[r²SCAN+rVV10] AlN(10-10) fully covered with Al-NH2 and N-H groups (one NH2 per top Al, one H per top N), F atom (no bond to the surface; accepting 3 H bonds from N) of reacted HF (split into F (with no bond to the surface) and H (on N)), 1.08 nm⁻² coverage (remark: other products may be lower): shortest H···acceptor distance among hydrogen bonds accepted from N = 1.46 angstrom, height above the topmost non-hydrogen atom of the adsorbate-free surface = 0.5 angstrom